Computed values

Within r²SCAN, the (116) surface of ScPd7 (space group I4/mmm) is found to have a γ$_{surf}$ of 1.71 J/m^2. Sr2Bi2O5 (space group Pnma) was studied in r²SCAN, where its D$_{calc}$ equals 6.55 g/cm^3, its formation energy with respect to competing phases equals -26 meV per atom and its energy of cohesion equals 4.61 eV/atom. As measured, Sr2Bi2O5 (phase not stated) has a density of 6.628 g/cm³ (from XRD lattice parameters). Within HSE, SnRa$_{2}$O$_{4}$ (space group No. 139) is found to have a calculated smallest direct gap of 4.22 eV. Within r2SCAN+U+rVV10, PbTi2Si2O(PO4)6 (space group R-3) is found to have a bulk modulus K of 37 GPa. Within r²SCAN, the (101) surface of ZnRhP (space group No. 62) is found to have a γ$_{surf}$ of 0.79 J/m^2. Within r²SCAN, GaKTe$_{2}$ (space group No. 140) is found to have a D$_{calc}$ of 4.62 g/cm^3, a formation energy with respect to competing phases of -41 meV per atom and an energy of cohesion of 2.90 eV/atom. GaMgBaLiSiN$_{4}$ (space group No. 77) was studied in TASK, where its calculated difference between the minimum direct gap and the fundamental gap with the TASK functional equals 0.06 eV. Within r²SCAN, the (112) surface of Ni$_{2}$Ti$_{2}$Hf (space group No. 12) (treated as non-magnetic) is found to have a γ$_{surf}$ of 1.95 J/m^2. Within r²SCAN, Be$_{2}$SiC$_{2}$ (space group No. 25) is found to have a volume of 8.2 Å³/atom. V$_{2}$B$_{2}$C (space group No. 166) was studied in r²SCAN, where its G equals 209 GPa and its elastic modulus (E) equals 496 GPa. Within r²SCAN, Er$_{2}$SiO$_{5}$ (space group No. 15) (remark: 4f moments left out) is found to have a magnetic moment of 0.00 μB per atom. BiZn3O3F5 (space group Pmn21) was studied in r2SCAN+rVV10, where its formation energy from the elements equals -2.02 eV/atom.